Computed values

When SbB₃O₆ (space group No. 5) (nonmagnetic calculation) is calculated with r²SCAN+rVV10, the ρ_calc is 3.89 g/cc and the cohesive energy is 6.20 eV/atom.
When SrSmCrRuO₆ (space group No. 4) is calculated with DFT-r2SCAN, the compression modulus is 189 GPa.
We ran DFT-r2SCAN on ZrGe₃ (space group No. 51) and found that its formation enthalpy is -0.3 eV/atom.
When Mg₁₅Ni₇Al₈O₁₅ (space group No. 123) is calculated with DFT-PBEsol, the ρ_calc is 4.42 g/cc, the energy above the convex hull of competing phases is 39 meV per atom and the N(E_F) is 0.12 per eV per atom.
When ordered KPt₂Ga₀.₅Al₀.₅ (space group No. 82) is calculated with DFT-r2SCAN, the formation enthalpy is -0.1 eV/atom.
When BeMoO4 (space group P-1) is calculated with DFT-HSE06, the calculated minimum direct band gap is 5.00 eV.
We ran DFT-PBEsol on Nb₅Co₃ (space group No. 229) and found that its formation enthalpy is 0.0 eV/atom.
When BaCuMgAlSe₄ (space group No. 82) is calculated with r²SCAN+rVV10, the net spin moment is 0.0 μB per atom.
When Mn₆IrAl (space group No. 38) is calculated with DFT-r2SCAN, the ρ_calc is 8.01 g/cc, the energy above the convex hull of competing phases is 21 meV per atom, the cohesive energy is 4.02 eV/atom and the N(E_F) is 0.47 per eV per atom.
When ordered BiSb₁.₅P₁.₅ (space group No. 2) is calculated with r²SCAN+rVV10, the volume is 29 Å³ per atom.
We ran DFT-r2SCAN on Mn₃Fe₃BAs₂ (space group No. 189) and found that its compression modulus is 152 GPa.
We ran PBEsol+DMFT at 600 K, paramagnetic on Ru₂OsO₆ (space group No. 136) (double counting: following, bands: pbesol, kelvin: 600) and found that its charge gap of the paramagnetic DMFT solution is 0.0 eV, its DMFT mass renormalization is 1.20, its electronic specific heat coefficient γ per formula unit from dynamical mean-field theory is 19.2 mJ/(mol K²), its max. long-lived local moment m_z (DMFT, PM phase) is 0.30 μB and its highest DMFT-calculated instantaneous local moment along the quantization axis is 1.46 μB.
We ran DFT-r2SCAN on LuFe₂Ge₂ (space group No. 139) and found that its formation enthalpy is -0.4 eV/atom.
When the (100) surface plane of TiTe₃ (space group No. 11) is calculated with r²SCAN+rVV10, the vacuum work function is 4.6 eV.
We ran DFT-r2SCAN on Sc₂Mn₃Fe (space group No. 63) and found that its volume is 16 Å³ per atom.
We ran r²SCAN+U+rVV10 fit to orders on Mn(O₂)(SO₄)·7H₂O (space group No. 2) (transition: Néel) and found that its mean-field T_N from exchange constants fitted to magnetic orderings is 218 K, its Weiss constant from a fit to ordered spin states is -220 K, its magnon bandwidth from energy mapping is 37 meV and its magnon speed from a fit to the energies of magnetic configurations is 20.6 km s⁻¹.